* Cs2F6LiV (space group I4/mmm): HSE calculated least direct gap 3.56 eV